Calculated properties

formula  space group  method  result
ZrNF  P21/c  r²SCAN  shear modulus 66 GPa; Young's modulus 173 GPa
orthorhombic Ba₂ScInO₅  Ima2, #46  r²SCAN  density 5.74 g/cm³; energy above competing phases 10 meV/atom; cohesive energy 5.60 eV/atom